r2SCAN+U gives ZnNi2IrO6 [R3, rhombohedral] (remark: without LO-TO splitting) a highest zone-center phonon frequency of 687 cm⁻¹.